Simulation summary

orthorhombic Rb2NiO3 (#63) / r2SCAN meta-GGA / maximum on-site magnetic moment 1.79 Bohr magnetons / magnetisation μ0M 0.00 T / lowest energy among non-FM spin configurations, referenced to FM -301 meV per magnetic atom
hexagonal Cr2NH (#194) / r2SCAN meta-GGA / bulk modulus B0 227 GPa